Simulation summary

According to vdW-DF3-opt1, a triclinic La3Ag3In(001) slab in P-1, triclinic (14.6 Å thick film) has an electronic DOS in a window of about ±0.2 eV centered on the Fermi energy of 1.018 states/eV per atom.

According to HSE06, NiAuSn6 in R-3 has an electronic DOS in a window of about ±0.2 eV centered on the Fermi energy of 0.339 states/eV per atom.

According to r²SCAN, a (10-10) surface slab of CrIr5 (~12 Å slab cut parallel to {11-20} of the hexagonal parent structure, with Ni occupying the outermost Ir sites) (remark: doubtful: the cells may be in different spin or electronic states, so their differences needn't come from the stated change) has an electronic DOS in a window of about ±0.2 eV centered on the Fermi energy of 0.948 states/eV per atom.

At the r²SCAN level, a tetragonal AgCu4(101) slab in P4/nmm, tetragonal (10.7 Å thick film) (remark: doubtful: this method may have relaxed the cell to another structure than the given one) shows an electronic DOS in a window of about ±0.2 eV centered on the Fermi energy of 0.290 states/eV per atom.

According to r2SCAN+rVV10, a monoclinic HfNbCoSi2(010) slab in C2/m, monoclinic (3.8 Å thick film) has an electronic DOS in a window of about ±0.2 eV centered on the Fermi energy of 0.859 states/eV per atom.

According to r²SCAN, tetragonal Ti3Co2 in P4/mmm, tetragonal (remark: doubtful: two programs disagree under PBEsol) has an electronic DOS in a window of about ±0.2 eV centered on the Fermi energy of 0.746 states/eV per atom.

At the r²SCAN level, the (110) surface of MnCo2Ga8 in Cmmm (19.2 Å film) shows an electronic DOS in a window of about ±0.2 eV centered on the Fermi energy of 0.437 states/eV per atom, a spin polarisation of the electronic states near the Fermi level of -13.75 % and a largest atomic spin magnetic moment of 2.787 μB.

According to vdW-DF-cx, a hexagonal Ti3Ir2NiGa3(10-10) slab in P-62m, hexagonal (12.3 Å thick film) has an electronic DOS in a window of about ±0.2 eV centered on the Fermi energy of 0.725 states/eV per atom.

According to rev-vdW-DF2, a sheet of SbVS4 in P2/m (3 layers) (remark: doubtful) has an electronic DOS in a window of about ±0.2 eV centered on the Fermi energy of 0.332 states/eV per atom.

According to PBEsol, a tetragonal Nb2RhCo2(100) slab in P4/mbm, tetragonal (6.7 Å thick film) (remark: doubtful) has an electronic DOS in a window of about ±0.2 eV centered on the Fermi energy of 1.132 states/eV per atom.

At the HISS level, the (100) surface of SrPt2ZnGe in I-4m2 (8.7 Å film) (remark: doubtful) shows an electronic DOS in a window of about ±0.2 eV centered on the Fermi energy of 0.330 states/eV per atom.

At the PBEsol level, hexagonal YPd2Si in P63/mmc, hexagonal shows an electronic DOS in a window of about ±0.2 eV centered on the Fermi energy of 0.455 states/eV per atom, a Hill shear modulus of 52.12 GPa, a modulus of elasticity (Hill average) of 138.1 GPa, a stiffness matrix element C11 of 220.9 GPa, a stiffness matrix element C12 of 126.6 GPa and a stiffness matrix element C13 of 83.71 GPa.

At the LDA level, rhombohedral Fe2CoNi in R3m, rhombohedral shows an electronic DOS in a window of about ±0.2 eV centered on the Fermi energy of 1.240 states/eV per atom, an average band velocity magnitude at EF of 2.251 10⁵ m/s, a spin polarisation of the electronic states near the Fermi level of -55.67 % and a largest atomic spin magnetic moment of 2.476 μB.

At the HSE06 level, a hexagonal ScVB4(11-20) slab in P6/mmm, hexagonal (6.0 Å thick film) shows an electronic DOS in a window of about ±0.2 eV centered on the Fermi energy of 0.292 states/eV per atom.

At the PBEsol level, a trigonal LaAuAs(11-20) slab in P3m1, trigonal (11.0 Å thick film) shows an electronic DOS in a window of about ±0.2 eV centered on the Fermi energy of 0.343 states/eV per atom.

At the HSE06 level, rhombohedral Sc4IrNi2 in R-3m, rhombohedral shows an electronic DOS in a window of about ±0.2 eV centered on the Fermi energy of 0.360 states/eV per atom.

According to r²SCAN, eta-AuSn4 in Ccce has an electronic DOS in a window of about ±0.2 eV centered on the Fermi energy of 0.405 states/eV per atom.

According to r²SCAN, a rhombohedral Cr3N2(0001) slab in R-3c, rhombohedral (4.7 Å thick film) has an electronic DOS in a window of about ±0.2 eV centered on the Fermi energy of 0.749 states/eV per atom.

At the vdW-DF2 level, a trigonal SrCaZn2Sn2(11-20) slab in P3m1, trigonal (9.3 Å thick film) shows an electronic DOS in a window of about ±0.2 eV centered on the Fermi energy of 0.172 states/eV per atom.

According to r2SCAN+SOC, a D0a NbPt3(100) slab (4.6 Å thick film) has an electronic DOS in a window of about ±0.2 eV centered on the Fermi energy of 0.804 states/eV per atom.

At the BEEF-vdW level, a rhombohedral CoPt2Ni4(11-20) slab in R3m, rhombohedral (6.5 Å thick film) shows an electronic DOS in a window of about ±0.2 eV centered on the Fermi energy of 1.483 states/eV per atom, a spin polarisation of the electronic states near the Fermi level of -73.26 % and a largest atomic spin magnetic moment of 1.968 μB.

At the HSE06 level, a cubic MnAl(110) slab in Pm-3m, cubic (10.3 Å thick film) shows an electronic DOS in a window of about ±0.2 eV centered on the Fermi energy of 0.288 states/eV per atom, a spin polarisation of the electronic states near the Fermi level of -34.14 % and a largest atomic spin magnetic moment of 4.161 μB.

According to r2SCAN+rVV10, MgNi2Ga in P4/mmm has an electronic DOS in a window of about ±0.2 eV centered on the Fermi energy of 0.547 states/eV per atom and an average band velocity magnitude at EF of 4.939 10⁵ m/s.

At the r2SCAN+SOC level, monoclinic Ba3Au2Ge4 in C2/m, monoclinic shows an electronic DOS in a window of about ±0.2 eV centered on the Fermi energy of 0.532 states/eV per atom.

According to LDA, a tetragonal MgIr4(110) slab in I4/m, tetragonal (12.9 Å thick film) has an electronic DOS in a window of about ±0.2 eV centered on the Fermi energy of 0.858 states/eV per atom.

According to PBEsol, a monoclinic Mo3Al8(100) slab in C2/m, monoclinic (9.0 Å thick film) has an electronic DOS in a window of about ±0.2 eV centered on the Fermi energy of 0.602 states/eV per atom.

At the PBEsol level, a (110) surface slab of Ni3InAl2 (thickness ≈ 8 Å, indices referred to the ordered cell) shows an electronic DOS in a window of about ±0.2 eV centered on the Fermi energy of 0.491 states/eV per atom.

According to HSE06, a (100) surface slab of Sr2Pd2Ga (thickness: approx. 10 Å, indexing: ordered cell, substitution: Eu for outermost Sr) has an electronic DOS in a window of about ±0.2 eV centered on the Fermi energy of 0.430 states/eV per atom, a spin polarisation of the electronic states near the Fermi level of -12.64 % and a largest atomic spin magnetic moment of 6.989 μB.

According to PBEsol, a (100) surface slab of SrPd2Sb2 (around 14 angstroms thick, outermost palladium swapped out for copper) has an electronic DOS in a window of about ±0.2 eV centered on the Fermi energy of 0.433 states/eV per atom.

At the r²SCAN level, the (110) surface of ScCu2Al in Fm-3m (6.5 Å film) shows an electronic DOS in a window of about ±0.2 eV centered on the Fermi energy of 0.520 states/eV per atom.

According to PBEsol, a tetragonal TaPtNiCu(100) slab in I-4m2, tetragonal (7.5 Å thick film) has an electronic DOS in a window of about ±0.2 eV centered on the Fermi energy of 0.713 states/eV per atom.

At the PBEsol level, orthorhombic TaCo5 in Cmmm, orthorhombic shows an electronic DOS in a window of about ±0.2 eV centered on the Fermi energy of 1.054 states/eV per atom, a spin polarisation of the electronic states near the Fermi level of -41.58 %, a Hill shear modulus of 116.5 GPa, a modulus of elasticity (Hill average) of 302.1 GPa, a largest atomic spin magnetic moment of 1.229 μB and a Hill-averaged Poisson ratio of 0.296.